Simulation summary

Q: What does TASK give for a regular C-C bond with added Cl near the interface of SiO₂ on the polar faces of 4H-SiC (model 4) (1.1 Å into the 4H-SiC from interface 1, the Si face, (0001), of 4H-SiC against SiO2) (remark: one site in one model; shallow levels aren't counted; the passivant doesn't stay bonded at the defect; the defect moves or rebonds away from this site; its depth differs with its charge)?
A: The stable charge state at the VBM of 4H-SiC is 1 e and the lowest-formation-energy charge state at the 4H-SiC conduction band minimum is -1 e.